First-principles data

Calculations on Ca₂LaAlN [P4/mmm] with MS0 yield an average volume per atom of 24.9 Å^3/atom.

Calculations on Nb₂Ti₂CN₂ [Imm2] with DFT-r2SCAN yield an electron-phonon coupling constant λ of 0.670 and an average distance an electron travels between collisions at 300 K of 3.046 nm.

Calculations on NbO [Pm-3m] with PBEsol+DMFT yield a long-time d-shell moment in the paramagnet (maximum over sites) of 0.110 μB, a highest instantaneous on-site magnetic moment of the d electrons of 1.581 μB and a quasiparticle mass renormalisation of 1.129.

With DFT-r2SCAN, we obtain for MgAl₈ [I4/mmm] an average volume per atom of 16.6 Å^3/atom.

With RPA@r²SCAN, we obtain for MgPd₂As [Fm-3m] a ΔEf of -0.52 eV atom⁻¹.

Calculations on Bi₂Se₂IBr [Pm] with DD-PBE0 yield a calculated bandgap of 1.89 eV.

Calculations on CdSnPAs [I212121] with PET-OMAD-S (machine-learned potential) (remark: without LO-TO splitting) yield a highest phonon wavenumber at q = 0 (without LO–TO splitting) of 321 cm⁻¹.

Calculations on Ni₂AuZn [Cmmm] with LDA+SOC (remark: doubtful: the average over energy may be far from the value at the Fermi level itself, and can even change the other way) yield an average DOS within approximately ±0.2 eV of the Fermi level of 0.634 states/eV per atom.

Calculations on ordered Cs₀.₂₅K₀.₇₅H [I4/mmm] (ε_biax = +0.8% in the (001) plane) with DFT (LDA) yield an average volume per atom of 23.2 Å^3/atom.

With DFT (LDA), we obtain for Sc₃Rh₃Ge₂Si [P-62m] an average DOS within approximately ±0.2 eV of the Fermi level of 0.394 states/eV per atom.

With PET-OMat-S (machine-learned potential), we obtain for Li2ZnGeTe4 [I-4] a Hill shear modulus of 13.01 GPa, a polycrystalline Young's modulus (Hill) of 33.40 GPa, a second-order elastic constant C11 of 36.78 GPa, a second-order elastic constant C12 of 18.28 GPa, a second-order elastic constant C13 of 20.72 GPa and a second-order elastic constant C33 of 39.16 GPa.

With DFT-r2SCAN, we obtain for ordered HfTe₀.₂₅Se₀.₇₅ [I4mm] (remark: doubtful: it includes the strain energy of another functional's geometry) a ΔEf of -1.07 eV atom⁻¹.